H2HgNCl (Pmma, orthorhombic) / r²SCAN+rVV10 / atomic volume 15.0 Å^3/atom
magnesium aluminum oxide (Cmcm, orthorhombic), under uniaxial strain of +0.5% in the [001] direction / MACE-MPA-0 (machine-learned potential) / strain energy 0.232 meV atom⁻¹ / uniaxial stress (tension positive) 1.692 GPa
K3AuI2 (I4/mmm, tetragonal) / r²SCAN / enthalpy of formation -1.29 eV atom⁻¹
Mo2Sn3Pb (Fmm2, orthorhombic) / HSE06 / atomic volume 20.9 Å^3/atom
β1-Cu3Al / r²SCAN / lowest zone-centre optic mode frequency (negative when imaginary) 164.2 cm-1
ZrRuAl2 (F-43m, cubic) / r²SCAN (remark: without LO-TO splitting) / maximum zone-center phonon frequency (no LO-TO splitting) 346 cm-1
Zn2Hg2SeTe3 (P3m1, trigonal) / r²SCAN (remark: without LO-TO splitting) / maximum zone-center phonon frequency (no LO-TO splitting) 186 cm-1
MoZn3 (Pm-3m) / AM05 / atomic volume 13.8 Å^3/atom
Sc2ZrAg3 (P4/mmm, tetragonal), lattice parameters set to Sc2ZrPd3 values / HSE06 / DOS near E_F (about ±0.2 eV) 0.682 states/eV per atom
HfNi6Ge (P-6m2, hexagonal) / PBEsol / lowest zone-centre optic mode frequency (negative when imaginary) 95.31 cm-1 / phonon-limited in-plane resistivity ρ_ab at 300 K 54.24 μΩ-cm / c-axis ρ_e-ph at 300 K 14.54 μΩ-cm / electron-phonon coupling parameter 0.192 / electron MFP at 300 K 6.534 nm
C15 ZrCr2 (Fd-3m) / PBEsol / mass density 7.399 g/cm³ / ⟨d_NN⟩ 2.636 Å / a 7.051 Å / average nearest-neighbor distance at the 16-coordinate Zr site 2.956 Å; vs experiment: a = 7.193 Å (MgCu2 type); ZrCr2 (phase not stated): density = 6.8 g/cm³
MgGa3 (I4/mmm) / r²SCAN / ρ(300 K) 12.7 μΩ-cm